Formula; Symmetry; Case; Method; Remark; Result
Na2LiWO3H3; R3; -; PET-OMAD-S (machine-learned potential); -; volume 12.3 Å^3/atom
tetragonal La5Ag4Cd; P4/mmm; -; PET-OMAD-S (machine-learned potential); without LO-TO splitting; ω_max(Γ) 106 cm⁻¹
monoclinic HgBi2O4; C2/m; -; DFT-HSE06; doubtful; hole effective mass (harmonic mean over directions) 3.480 m_0
tetragonal NaCu2AsSe4; P-42m; -; DFT-PBEsol; -; N(E) within ~0.2 eV of E_F 0.341 states/eV per atom
rhombohedral Sc2CoAlO6; R3; -; DFT-PBEsol; -; m_e* 3.94 m_0
triclinic C12H10Cl2HgN2O4; P-1; -; HSE06+D3(BJ); -; calculated energy gap 3.52 eV
orthorhombic Ag2HgSiS4; Pmn21; -4.5% biaxial strain in the (001) plane; MGGAC; -; median energy of optical transitions 6.370 eV
tetragonal Al5PtNi2; I4/mmm; on the lattice of Fe5PtNi2; PBEsol+DMFT; -; "largest screened d-shell local moment in the paramagnetic phase 0.029 Bohr magnetons; max. instantaneous d moment 0.918 Bohr magnetons; ratio of the quasiparticle effective mass to the band mass 1.043"